compound & space group & case & functional & remark & result \\
\hline
NaTbSe$_{2}$ & #166 & - & HSE & - & net magnetization 1.50 Bohr magnetons per atom \\
Cd$_{4}$SnGe$_{3}$As$_{8}$ & #5 & - & r²SCAN & - & density ρ 5.511 g/cc; mean nearest-neighbour (NN) spacing 2.506 angstrom; unit-cell edge length a 8.524 angstrom; lattice parameter b 11.48 angstrom; c lattice constant 8.534 angstrom; conventional unit-cell parameter β 90.00 deg \\
HgInAsSe & #160 & substitutional titanium on the indium site, 1 in 7 & vdW-DF2 & doubtful & ΔE$_{sub}$ -0.59 eV \\
Ba$_{3}$TiSn$_{2}$O$_{9}$ & #164 & substitutional gallium on the tin site, 1 in 4 & GGA-PBEsol & - & ΔE$_{sub}$ 1.43 eV \\